Compound	Space group	Method	Plasma frequency [eV]	Rms Fermi velocity [×10⁵ m/s]	Resistivity times mean free path [×10⁻¹⁶ Ω m²]	Lowest plasma frequency [eV]	Highest plasma frequency [eV]	Resistivity times mean free path along best axis [×10⁻¹⁶ Ω m²]
Bi$_{3}$Y$_{6}$SbTe$_{2}$	C2/m	r2SCAN+rVV10	3.75	7.32	26.1	3.68	3.82	25.2